Q: What does r²SCAN give for CoAgZn6 (space group P4/mmm)?
A: The electric field gradient V_zz at Co is -7.01 ×10²¹ V/m², the EFG asymmetry (Co) is 0.00, the Co quadrupolar coupling constant C_Q (absolute value) is 71.2 MHz, the highest Co NQR frequency is 15.3 MHz, the electric field gradient V_zz at Ag is 1.01 ×10²¹ V/m² and the EFG asymmetry (Ag) is 0.00.

Task: estimate the r²SCAN result for MgZr2Al (space group P4/mmm).
Answer: electric field gradient V_zz at Mg -1.80 ×10²¹ V/m², EFG asymmetry (Mg) 0.00, Mg quadrupolar coupling constant C_Q (absolute value) 8.66 MHz, highest Mg NQR frequency 2.60 MHz, electric field gradient V_zz at Zr -0.78 ×10²¹ V/m² and EFG asymmetry (Zr) 0.00

Task: estimate the r²SCAN result for monoclinic Sr3Ce2ZrN6 (space group C2/m).
Answer: electric field gradient V_zz at Ce 18.6 ×10²¹ V/m², EFG asymmetry (Ce) 0.01, electric field gradient V_zz at Zr 3.36 ×10²¹ V/m², EFG asymmetry (Zr) 0.05, Zr quadrupolar coupling constant C_Q (absolute value) 14.3 MHz and highest Zr NQR frequency 4.29 MHz

Q: What does r²SCAN give for KRaBiO4 (space group I4mm)?
A: The electric field gradient V_zz at K is 0.162 ×10²¹ V/m², the EFG asymmetry (K) is 0.00, the K quadrupolar coupling constant C_Q (absolute value) is 0.237 MHz, the highest K NQR frequency is 0.118 MHz, the electric field gradient V_zz at Ra is -10.9 ×10²¹ V/m² and the EFG asymmetry (Ra) is 0.00.